DFT results

Formula	Symmetry	Functional	Drude plasma frequency [eV]	rms Fermi velocity ⟨v_F²⟩^(1/2) [×10⁵ m/s]	Bulk resistivity × electron mean free path [×10⁻¹⁶ Ω m²]	Minimum plasma energy ħω_p [eV]	max. plasma freq. [eV]	ρ × λ (best axis) [×10⁻¹⁶ Ω m²]
ZrTaTe4	C2/m	r2SCAN+rVV10	3.59	5.60	22.2	1.46	4.32	15.3
Pd2InGa2	P-3m1	r2SCAN	5.59	8.74	14.7	5.05	5.85	13.7
Y4MgZn2Al	R-3m	r2SCAN	3.48	3.56	16.2	3.39	3.52	15.7
Zr3Ir6Si5	Pmmn	r2SCAN	1.90	2.23	34.4	1.81	2.04	32.8